First-principles data

Zn2SiO4 [I-42d], O vacancy; HSE06 (remark: further charges may be stable); transition level above valence band (+2/0): 2.90 eV; transition level below conduction band (+2/0): 1.83 eV